Computed values

Formula & Space group & System & Functional & Remark & ΔE_sub [eV] \\
\hline
F2HNa & Pnnm & cadmium substituting for sodium, site fraction 1/8 & HSE06 & doubtful: it includes the strain energy of another functional's geometry & 4.04 \\
CaNbO3 & R3c & Na substituting for Ca, 1 in 6 & PBEsol & - & 1.02 \\
SrCa2Pt9 & R-3m & Ta substituting for Sr, 1 in 4 & PBEsol & - & 2.47 \\
Hf3Si2 & P4/mbm & magnesium substituting for hafnium (4-fold site), site fraction 1/24 & PET-OMAD-S (machine-learned potential) & - & 0.98 \\